Computed values

Cs2O8SeTe (No. 119) by DFT (PBEsol) → volume 20.8 Å³/atom
GeO4Si (No. 4), (100) slab, 4.4 Å thick film by HSEsol → calculated band gap 5.95 eV
HfS2Se2Ti (No. 10), As-for-Se substitution, doped with 12.5% arsenic by PBE+D3(BJ) → density of states within about 0.4 eV of the Fermi level 0.258 states/eV per atom
Si, substitutional As dopant, sublattice concentration 1/32 by optB86b-vdW (remark: doubtful: it includes the strain energy of another functional's geometry) → substitution energy 0.54 eV